Simulation summary

Li3Sc5O8 (P-4m2), spin-orbit: if heavy / isotropic Eliashberg theory in r2SCAN / isotropic Eliashberg Tc (r2SCAN, SOC-corrected where applicable) 0.4 K
Pd2Zn (I4/mmm) / isotropic Eliashberg theory in r2SCAN / isotropic Eliashberg Tc (r2SCAN, SOC-corrected where applicable) 0.0 K
Ti6GeC4As (P-6m2) / isotropic Eliashberg theory in r2SCAN / isotropic Eliashberg Tc (r2SCAN, SOC-corrected where applicable) 0.0 K
Nb4GaB (Cmcm), spin-orbit: if heavy / isotropic Eliashberg theory in r2SCAN / isotropic Eliashberg Tc (r2SCAN, SOC-corrected where applicable) 0.8 K
CaCu6In6 (Immm) / isotropic Eliashberg theory in r2SCAN / isotropic Eliashberg Tc (r2SCAN, SOC-corrected where applicable) 0.0 K
Ti3C2As (P63/mmc) / isotropic Eliashberg theory in r2SCAN / isotropic Eliashberg Tc (r2SCAN, SOC-corrected where applicable) 13.8 K
La2Ni2Cd3 (Cmmm) / isotropic Eliashberg theory in r2SCAN / isotropic Eliashberg Tc (r2SCAN, SOC-corrected where applicable) 2.1 K
Sc2RuSi2 (C2/m), spin-orbit: if heavy / isotropic Eliashberg theory in r2SCAN / isotropic Eliashberg Tc (r2SCAN, SOC-corrected where applicable) 0.5 K
ZrPd2Cu (I4/mmm) / isotropic Eliashberg theory in r2SCAN / isotropic Eliashberg Tc (r2SCAN, SOC-corrected where applicable) 0.0 K
Sc2ZnS (R-3m), spin-orbit: if heavy / isotropic Eliashberg theory in r2SCAN / isotropic Eliashberg Tc (r2SCAN, SOC-corrected where applicable) 0.4 K
Y2NiP2 (P63/mmc) / isotropic Eliashberg theory in r2SCAN / isotropic Eliashberg Tc (r2SCAN, SOC-corrected where applicable) 0.0 K
La7Rh5 (C2/m) / isotropic Eliashberg theory in r2SCAN / isotropic Eliashberg Tc (r2SCAN, SOC-corrected where applicable) 0.8 K
ScZrRu2 (Fm-3m) / isotropic Eliashberg theory in r2SCAN / isotropic Eliashberg Tc (r2SCAN, SOC-corrected where applicable) 0.0 K
Y4NiS3 (P2/c) / isotropic Eliashberg theory in r2SCAN / isotropic Eliashberg Tc (r2SCAN, SOC-corrected where applicable) 0.0 K
Sc3As2Se (Immm) / isotropic Eliashberg theory in r2SCAN / isotropic Eliashberg Tc (r2SCAN, SOC-corrected where applicable) 0.0 K
Nb4SiC3 MAX phase / isotropic Eliashberg theory in r2SCAN / isotropic Eliashberg Tc (r2SCAN, SOC-corrected where applicable) 10.5 K